| formula | space group | theory | remark | result |
|---|---|---|---|---|
| FePtNi₂N | P4/mmm, no. 123 | M06-SX | not the ground state | calculated Eg 0.00 eV |
| BaCaZnSe₃ | Cmcm, no. 63 | DFT-r2SCAN | - | mean atomic volume 27.6 Å^3/atom |